formula, space group, case, method, result
Ca2MoF8, C2/m, at 300 K, r2SCAN+U, lattice thermal conductivity (a) 2.2 W/(m K); lattice thermal conductivity (b) 4.5 W/(m K); lattice thermal conductivity (c) 2.1 W/(m K)
SrLuCuSe3, Cmcm, -, r2SCAN, electron Frohlich coupling 1.63; electron polaron binding 37 meV; electron polaron mass 0.78 m_e; hole Frohlich coupling 1.71; hole polaron binding 39 meV; hole polaron mass 0.83 m_e
tetragonal Ba2ZnSe2F2, "P-4m2, no. 115", -, r2SCAN, elastic constant (C11) 102 GPa; elastic constant (C12) 25.7 GPa; elastic constant (C13) 40.6 GPa; elastic constant (C33) 63.6 GPa; elastic constant (C44) 36.0 GPa; elastic constant (C66) 24.8 GPa
tetragonal Na2La2Ti3O10, "I4/mmm, no. 139", n-type conduction, r2SCAN with spin–orbit coupling, Seebeck coefficient at 900 K (doping 1e+18 per cm³) -571 μV/K; Seebeck coefficient at 900 K (doping 1e+19 per cm³) -372 μV/K; Seebeck coefficient at 900 K (doping 1e+20 per cm³) -178 μV/K; Seebeck coefficient at 900 K (doping 1e+21 per cm³) -72 μV/K